Simulation summary

When a surface Mo atom (bonded to H and 10 Mo; level with the adsorbate-free surface's top heavy atom; one of 2 alike) beside reacted AlH3(NMe3) (split into C3H11AlN (on Mo) and H (on Mo)) on bare Mo(110) (coverage 0.89 per nm²) is calculated with r2SCAN+rVV10 (remark: other products may be lower), the internuclear distance of the molybdenum-hydrogen bond is 2.04 Å, the smallest bonded Mo–Mo distance is 2.68 Å and the longest Mo-Mo bond distance is 3.15 Å.